Simulation summary

Crystal  Symmetry  Case  Theory  Remark  Result
gaseous RhCl2(NH2)  -  name: amidodichlororhodium  G0W0@ωB97X-D3(BJ)//ωB97X-D3(BJ)  not checked against measurements; a ground state's spin is unsure  negative of the energy of occupied level 7 relative to vacuum, counted from the highest, degenerate levels grouped 12.0 eV; negative of the energy of occupied level 8 relative to vacuum, counted from the highest, degenerate levels grouped 12.4 eV; negative of the energy of occupied level 9 relative to vacuum, counted from the highest, degenerate levels grouped 13.7 eV; negative of the energy of occupied level 10 relative to vacuum, counted from the highest, degenerate levels grouped 14.2 eV; negative of the energy of occupied level 11 relative to vacuum, counted from the highest, degenerate levels grouped 16.4 eV; negative of the energy of occupied level 12 relative to vacuum, counted from the highest, degenerate levels grouped 18.7 eV
ZrHfO4  #7  H_i–Ga_Hf, polar orthorhombic phase, Hf and Zr in alternate (001) planes, charge +1, spin 1/2, about C1 symmetry, nucleus: O with 2 Hf at 2.10 to 2.18 Å, 1 Zr at 2.25 Å and 1 O at 2.27 Å, 2.27 Å from the atom with the most spin  hybrid DFT (HSE06)  a lower, rearranged state exists  local p-channel spin population (PAW-sphere projection) 0.327 electrons
wurtzite AlN  P63mc  B on Al's site next to Si on Al's site, charge 0, spin 1/2, about C1 symmetry, nucleus: N with 1 B at 1.59 Å and 3 Al at 1.90 to 1.92 Å, 1.59 Å from the atom with the most spin  r2SCAN on HSE06 geometries  -  e²Qq/h (¹⁴N) 1.43 MHz; Voronoi spin population of the atom 0.045 electrons
H diffusion along the coincidence interface of Rh(111) with two sheets of graphene  -  matched at 13:16 surface cells, rotated by 13.9°, graphene strained by -1.6% and -1.6%  r2SCAN+rVV10  the same calculation in r2SCAN missed its lab check; an idealized interface  relative stability of substitutional H (energy above the lowest-energy H state there) 1.34 eV; energy of the H interstitial relative to the lowest-energy H configuration there 0.00 eV
clean Ta(110) surface  -  surface Ta atom (bonded to H and 10 Ta, and to F of the adsorbate; level with the adsorbate-free surface's top heavy atom) beside reacted HF (split into F (on Ta) and H (on Ta)), coverage = 0.81/nm2  r2SCAN ΔSCF on r2SCAN+rVV10 geometries  its lab check passed, but had no case like this; other products may be lower  EB(Ta 4f7/2) (EF = 0, calibrated to one experimental line) 22.23 eV; binding energy offset of the tantalum 4f7/2 photoemission peak from the substrate's own peak 0.66 eV; Ta 4f7/2 initial-state shift vs. the substrate line 0.77 eV; screening component of the substrate-referenced tantalum 4f7/2 binding-energy shift -0.11 eV
the gas-phase dissociative ionization e⁻ + In(NMe2)3 → In(NMe2)2 + NMe2⁺ (rearranged) + 2 e⁻  -  -  PBE0-D3(BJ)//ωB97X-D3(BJ)  not checked against measurements  reaction threshold energy from thermochemistry at 0 K 8.02 eV
W–O bond cleavage in WO2(OH)-OWO2OH (a cluster model of WO3) by OH⁻ in aqueous solution  -  1 M etchant, +6 explicit H2O, hydrolytic cleavage  r2SCAN-D4/SMD//B3LYP-D4  this method missed its lab check; includes the metal's uptake of water; the metal may hold too few waters; forms with a further bridge, which can be much lower, were left out  G(reactant complex) − G(separated reactants) at 25 °C -130.7 kJ mol⁻¹
ZrCl4 adsorbed on α-Al2O3(1-102) fluorinated to 8.2 terminal (μ1) F and 8.2 bridging F per nm²  -  non-dissociative adsorption, θ = 0.82 nm⁻²  RPBE-D3//r2SCAN+rVV10  not checked against measurements; partly dissociated, with a bond stretched by over 18%; the surface is metastable, as it has a lower form; a bond of the surface opens  E_ads (negative for stable adsorption) -1.41 eV
glassy SiO_x at x = 1.5 (Si44O66 structural model)  -  reaction Si-Si + H2 → Si-H + H-Si of one molecule with one Si-Si bond, reacting bond 2.36 Å, picked for a low TS and a low product, attacked Si CN = 2 O + 2 Si, leaving Si CN = 2 O + 2 Si, angles to the bond 100°/101°/108°  r2SCAN+rVV10  the glass is a bond-switching model  zero-point shift in the energy of the molecular precursor state at the bond (free gas and empty glass as reference) 0.14 eV; ZPVE contribution to the reaction energy ΔEr (w.r.t. the gas-phase reactant and guest-free glass) 0.19 eV
gaseous ZnCl(OPh)  -  name: chloro(phenoxo)zinc  binary-encounter-Bethe (BEB) theory on G0W0 levels//ωB97X-D3(BJ)  this method missed its lab check  total electron ionization (EI) cross-section maximum 21.1 Å²
clean Mo(110) surface  -  band of the scissor of CH2 bonded to C and three Mo (one mode per cell) at the reacting site before the step Et* + H* → C2H6 (earlier: C2H6 dissociates at a bond to H), cell area 1.1 nm²  r2SCAN+rVV10  such values missed their lab check in r2SCAN+rVV10  ν̃_harm 1322 cm⁻¹; harmonic wavenumber ν̃ of the deuterated analogue (D instead of H) 994 cm⁻¹
cuprite Cu2O  -  Zn_Cu–Na_Cu, ground-state structure at each charge state q  hybrid DFT (HSE06)  its two charges lie on unlike sites or axes; not checked against measurements  trap level Et − Ev (1+/0) 1.45 eV; pressure coefficient of the (+1/0) transition level relative to the valence band maximum -8 meV/GPa; pressure coefficient of the depth of the (+1/0) charge transition level below the conduction band edge 32 meV/GPa